Calculated properties

compound  symmetry  system  method  mean surface energy [J/m²]  mean tensile surface stress averaged over directions [N/m]
Y4ON3  Pm-3m  (210) surface, terminated by a half layer of Y2N2 over Y2ON  r²SCAN  1.87  1.6